## amorphous GaZnO_x (Ga/Zn = 5/1), Ga atom (bonded to 5 O; 2.59 Å from the defect) at interstitial H (charge +1; as a hydroxyl; nearest metals Ga at 2.3 Å, Ga at 2.5 Å, Zn at 2.6 Å, Ga at 2.6 Å and Zn at 3.1 Å)
r²SCAN results
remark: such values missed their lab check; a learned potential made the glass
⁷¹Ga quadrupolar coupling constant C_Q: -10.4 MHz
asymmetry parameter η of the electric field gradient tensor: 0.70

## AlSb [#216], Sb PKA, bonded to 4 Al, 144-atom cell at 0 K, kicked about 3° off [111], 68° from pointing at a bonded neighbour, on a line that passes 2.3 Å from the Al atom 4.6 Å ahead, one trajectory after a recoil of 13.1 eV
r2SCAN molecular dynamics results
recoil atom kinetic energy after 79.61 fs: 3.08 eV
recoil atom kinetic energy after 113.7 fs: 1.32 eV
recoil atom kinetic energy after 172.14 fs: 0.36 eV
recoil atom kinetic energy after 254.92 fs: 0.22 eV
recoil atom kinetic energy after 386.4 fs: 0.31 eV
recoil atom kinetic energy after 576.32 fs: 0.21 eV

## pristine Co(0001), surface Co atom (bonded to H and 9 Co; level with the adsorbate-free surface's top heavy atom; one of 4 alike) beside the adsorbed product of the step H2 → H* + H* (H2 dissociates at a bond to H), coverage 1.19 per nm²
r2SCAN+rVV10 results
remark: the product may have lower forms
Co–H bond length: 1.76 Å
min. Co-Co bond distance: 2.40 Å
upper end of the Co–Co bond-length range: 2.50 Å

## Ti(CH3)Cl3(ads) → Ti(CH3)Cl2(ads) + Cl(ads) on C54 TiSi2(111) (Si termination, CH3 precoverage 8.8 nm⁻²), 1.36 nm² cell
RPBE//rev-vdW-DF2 results
remark: the barrier may be too high, as the path starts above the reactants' lowest state; the surface itself rearranges; the layer rearranges into a higher form than its reference, and a lower one may exist; may include a further rebuilding of the surface
apparent activation barrier, referenced to the gas-phase reactant: 3.57 eV

## Ru(dmbd)(CO)3* → Ru(CO)3* + dmbd* on Ru(0001) with 7.5 CO nm⁻² preadsorbed, 1.59 nm² cell, dmbd: 2,3-dimethylbutadiene
r2SCAN+rVV10//rev-vdW-DF2 results
remark: the same calculation in rev-vdW-DF2 missed its lab check on clean surfaces' barriers; DFT didn't follow the whole path; an earlier saddle may be higher
E_a from the adsorbed reactant: 2.10 eV
apparent activation barrier, referenced to the gas-phase reactant: -1.84 eV

## interstitial H in amorphous In-Si oxide (In:Si = 14:1), charge -1, with H bonded to In at 1.96 Å, In at 1.98 Å, In at 2.23 Å, and 2.66 Å from the nearest O
r²SCAN results
remark: a learned potential made the glass; this method's wavenumbers just missed their lab check
top harmonic frequency among the H vibrations: 1280 cm-1
Bader atomic charge of H: -0.49 e

## a free-standing (0001) film of 10 cation layers cut from wurtzite (P63mc) GaN, 2×2 cell, with 3 × (OH⁻ added on the positive face and H⁺ added on the negative face) per 35 Å² cell
r2SCAN+rVV10 results
remark: not checked against measurements
surface stress component parallel to the 6.37 Å lattice vector (positive = tensile): 1.54 N/m
in-plane surface stress normal to the 6.37 Å lattice vector (positive = tensile): 1.83 N/m
surface shear stress magnitude along the 6.37 Å cell vector: 0.24 N/m

## AlN, Vac_Al-Sc_Al pair, charge 0, spin 3/2, about Cs symmetry, nucleus: Sc with 4 N at 2.00 to 2.11 Å, part of the defect, 4.44 Å from the atom with the most spin
HSE results
remark: transition-metal guests' couplings missed their lab check
a_iso(⁴⁵Sc): -3.81 MHz
b(⁴⁵Sc) (where A_∥ = a + 2b): 0.96 MHz

## amorphous Ta2O5 with a surface OH density of 4.7 nm⁻², C atom (in C6H15O3Ti; bonded to H, O and 2 C; one of 2 alike) of the adsorbed product of the step O-Ti(OiPr)3* + H2O → O-Ti(OH)(OiPr)2* + iPrOH (earlier: Ti(OiPr)4 binds at O-H and loses OiPr as iPrOH), coverage 0.79 per nm²
r2SCAN ΔSCF on r2SCAN+rVV10 geometries results
remark: its lab check passed, but had no case like this; one small patch, and a learned potential made the glass; the surface is metastable, as it has a lower form; the product may have lower forms
binding energy E_b of the carbon 1s level with respect to the vacuum level of the surface without adsorbates (calibrated to one measured line): 290.81 eV

## fluorinated α-Al2O3(0001) with 10.2×10¹⁴ F/cm², ligand transfer F* + TiCl4 → Cl* + TiFCl3, which hands Cl to a top Al atom (originally bonded to 2 O and 2 F), 1.37 nm² cell
RPBE//r2SCAN+rVV10 results
remark: not checked against measurements; the starting site has a lower form
energy of the most stable bound state found, relative to the separated reactants: -0.08 eV
reaction energy from the most strongly bound state found to the separated products: 0.08 eV

## aqueous-phase hydrolysis of the Si-O linkage by water in the Si(OH)F2-OSiH3 cluster representing SiO2, 1 further explicit water, in pure water, associative path
PBE0-D3(BJ)/SMD//B3LYP-D4 results
remark: this method missed its lab check
Gibbs free energy of the product complex relative to the separated reactants at 25 °C: 14.8 kJ mol⁻¹

## Ga-site Sn near the a-HfO2/a-InGa3Zn2O8 interface, 2.6 Å into the amorphous InGa3Zn2O8 from interface 1, at a site bonded to 4 O
HSE results
remark: one site in one model; shallow levels aren't counted
only stable charge state within the gap of amorphous InGa3Zn2O8: 1 e